{"compound": "an O vacancy with added 2 H near the interface of amorphous HfO2 on amorphous InGaZn4O7", "system": "6.7 Å into the amorphous InGaZn4O7 from interface 1", "method": "HISS", "remark": "one site in one model; the glass itself may hold the carrier; the passivant doesn't stay bonded at the defect; includes a wider rearrangement of the stack; the same calculation in HSE06 missed its lab check", "(+4/+2) charge transition level above the VBM of amorphous InGaZn4O7 [eV]": 3.01}
{"compound": "GaN:La (33.3 cat%), layered hexagonal structure with the layers fixed flat", "system": "pinned to the wurtzite polymorph's (0001) surface mesh, biaxial in-plane strain of +3%, cation disorder from a single Ga32La16N48 SQS", "method": "DFT-r2SCAN", "remark": "not checked against measurements", "a-axis lattice constant [Å]": 3.548, "cell parameter c [Å]": 5.540}
{"compound": "the gas-phase reaction Ru(CO)4(NCMe) → Ru(CO)4 + MeCN", "system": "NCMe: acetonitrile", "method": "PBE0-D3(BJ)", "remark": "this method missed its lab check", "bond dissociation energy at 298 K (as an enthalpy) [kJ mol⁻¹]": 88.5, "reaction entropy change at 298 K, 1 bar [J/(mol K)]": 153}
{"compound": "bare NiSi(010), in the setting Pnma, whose b is the shortest axis", "system": "reaction aniline → NHPh* + H* (by N-H scission), 1.13 nm² cell", "method": "r2SCAN+rVV10", "remark": "the slab has a lower form", "N–H separation at the saddle point for the bond that breaks [Å]": 1.65, "TS imaginary frequency (lower bound) [cm^-1]": 572, "ZPE(TS) − ZPE(separated reactants) [eV]": -0.21}
{"compound": "amorphous Al2O3 with 7.2×10¹⁴ OH/cm²", "system": "reaction O-H* + HfI4 → O-HfI3* + HI, at a gas pressure of 10 Pa, in a 1.11 nm² simulation cell", "method": "transition-state theory on optB88-vdW//r2SCAN+rVV10", "remark": "r2SCAN+rVV10 missed its lab check on sticking probabilities; a higher saddle may lie on the way; a lower path may exist; includes a surface proton's move; one patch of a glass that a learned potential made; other bonds change too; the slab has a lower form", "log10 of the net turnover frequency in s⁻¹ at 150 °C, neglecting competing reactions": 2.8, "log10 of the net turnover frequency in s⁻¹ at 250 °C, neglecting competing reactions": 3.9, "log10 of the net turnover frequency in s⁻¹ at 350 °C, neglecting competing reactions": 3.9, "log10 of the net turnover frequency in s⁻¹ at 450 °C, neglecting competing reactions": 3.9}
{"compound": "dissociative electron attachment to gas-phase NCl2Br yielding Br⁻ and NCl2", "method": "PBE0-D3(BJ)//ωB97X-D3(BJ)", "remark": "not checked against measurements", "thermodynamic energy threshold E_thr at 0 K [eV]": -2.33}
{"compound": "Al(C2H5)3* + RuF5* -> Al(C2H5)3F* + RuF4* on Al-terminated RuAl (100)", "method": "rev-vdW-DF2", "remark": "this method puts whole depositions too far uphill", "reaction energy E_rxn, non-interacting separate adsorbates [eV]": -1.88}
{"compound": "In-Ga-Zn oxide (amorphous, 1:1:2 metal atomic ratio)", "system": "18 Ga atoms, sample 2, generated by quenching, no defect introduced", "method": "DFT-r2SCAN", "remark": "not checked against measurements; a learned potential made the glass", "width (standard deviation) of the distribution of initial-state 1s shifts over gallium atoms [eV]": 0.28, "most negative initial-state Ga 1s XPS chemical shift from the mean binding energy [eV]": -0.75, "initial-state E_B,max − ⟨E_B⟩ for the Ga 1s level of these atoms [eV]": 0.52}